WCo2Ni (space group I4/mmm) / DFT (PBEsol) / formation energy per atom -0.1 eV per atom
cubic CsYbCl3, uniaxial [110] strain of +0.8% / MACE-MPA-0 (machine-learned potential) / elastic strain energy 0.233 meV atom⁻¹ / uniaxial stress (+ tensile, − compressive) 0.288 GPa